Calculated properties

Within DFT (r2SCAN), tetragonal Al$_2$FeNi(110) (P4/mmm) (outermost layer 2 Al, subsurface FeNi) is found to have a vacuum work function of 3.5 eV.